- Ca₂CrAs₂ (Ibam, #72): r²SCAN ρ_calc 3.87 g cm⁻³, crystal binding energy relative to isolated atoms 3.68 eV atom⁻¹
- PbTaO₃ (Fd3̄m, #227): GGA-PBE ρ_calc 9.45 g cm⁻³, energy above the convex hull of competing phases 67 meV atom⁻¹, crystal binding energy relative to isolated atoms 6.30 eV atom⁻¹, electronic DOS g(E_F) 0.24 per eV per atom
- Ti₃SiC (Pm3̄m, #221): r²SCAN ρ_calc 4.38 g cm⁻³, energy above the convex hull of competing phases 240 meV atom⁻¹, crystal binding energy relative to isolated atoms 5.90 eV atom⁻¹, electronic DOS g(E_F) 0.87 per eV per atom
- Ca₃Co₂O₆ (Fdd2, #43), no spin: r²SCAN+U ρ_calc 4.36 g cm⁻³
- Na₇Fe₃O₈ (C2, #5): r²SCAN ρ_calc 3.13 g cm⁻³, crystal binding energy relative to isolated atoms 4.09 eV atom⁻¹
- MnInSb2 (I-42d): r²SCAN ρ_calc 5.31 g cm⁻³, energy above the convex hull of competing phases 179 meV atom⁻¹, crystal binding energy relative to isolated atoms 2.74 eV atom⁻¹, electronic DOS g(E_F) 0.30 per eV per atom
- SbAsTe₂I₂ (C2/m, #12): r²SCAN+rVV10 ρ_calc 5.78 g cm⁻³, energy above the convex hull of competing phases 5 meV atom⁻¹, crystal binding energy relative to isolated atoms 2.49 eV atom⁻¹
- ZrTi2AlSi (I4/mmm): r²SCAN ρ_calc 4.70 g cm⁻³, energy above the convex hull of competing phases 2 meV atom⁻¹, crystal binding energy relative to isolated atoms 5.34 eV atom⁻¹, electronic DOS g(E_F) 0.47 per eV per atom
- Na₂LaYS₄ (R3̄m, #166): r²SCAN+rVV10 ρ_calc 3.52 g cm⁻³, energy above the convex hull of competing phases 16 meV atom⁻¹, crystal binding energy relative to isolated atoms 5.02 eV atom⁻¹
- Ag₂P₃ (C2/m, #12): r²SCAN ρ_calc 5.24 g cm⁻³, energy above the convex hull of competing phases 14 meV atom⁻¹, crystal binding energy relative to isolated atoms 3.21 eV atom⁻¹ [measured: Ag2P3 (phase not stated): density 4.63 g/cm³ (293 K)]
- LiInSn₂ (P4₃2₁2, #96): r²SCAN ρ_calc 5.88 g cm⁻³, crystal binding energy relative to isolated atoms 2.66 eV atom⁻¹, electronic DOS g(E_F) 0.213 per eV per atom
- antifluorite Li₂Se (Fm3̄m, #225): r²SCAN ρ_calc 2.88 g cm⁻³, energy above the convex hull of competing phases -338 meV atom⁻¹, crystal binding energy relative to isolated atoms 3.32 eV atom⁻¹ [measured: density 2.91 g/cm³, cohesive energy 224 kcal/mol, or 3.24 eV per atom (298 K)]